First-principles data

compound	space group	system	theory	remark	result
ordered Ga<sub>0.2</sub>Al<sub>0.8</sub>As<sub>0.4</sub>Sb<sub>0.6</sub>	I-4m2, #119	-	r2SCAN+SOC	doubtful	mean electron effective mass 0.20 m_e
Sc<sub>2</sub>FePt	-	thin (110)-oriented layer, about 11 Å thick, with Cu for the outermost Fe	DFT-PBEsol	-	work function 3.83 eV